LAK run on L12 LiAu3, r²SCAN geometry finished: Fermi velocity averaged over the Fermi surface = 11.3 ×10⁵ m/s
GGA-PBEsol run on LaAu [Pnma], r2SCAN structure, axes b < c < a finished: Fermi velocity averaged over the Fermi surface = 3.48 ×10⁵ m/s
HSE run on NbPdSi [#62], after r2SCAN structural relaxation, unit cell with b < a < c finished: Fermi velocity averaged over the Fermi surface = 3.53 ×10⁵ m/s
r²SCAN run on LaRhIn2 [#63], after r2SCAN structural relaxation, unit cell with a < c < b finished: Fermi velocity averaged over the Fermi surface = 5.73 ×10⁵ m/s
HSE run on LiSr2Ge3 [#70], r²SCAN geometry, a < b < c setting (remark: its Fermi surface is small, so slight doping could change this greatly) finished: Fermi velocity averaged over the Fermi surface = 2.75 ×10⁵ m/s
LAK run on KB6 [#221], r²SCAN geometry finished: Fermi velocity averaged over the Fermi surface = 7.48 ×10⁵ m/s
GGA-PBEsol run on Sr2Pd3P3 [Immm], r2SCAN structure, axes a < b < c finished: Fermi velocity averaged over the Fermi surface = 5.12 ×10⁵ m/s
LAK run on α-LiBi, r²SCAN geometry finished: Fermi velocity averaged over the Fermi surface = 15.9 ×10⁵ m/s